First-principles data

Ba2Cu2Cd2Te5 (P1) (P1 order with 56% unlike pairs) was studied in hybrid DFT (HSE06) (remark: doubtful: it includes the strain energy of another functional's geometry), where its configurational energy (C2/m ordering taken as zero) equals 31.49 meV/atom.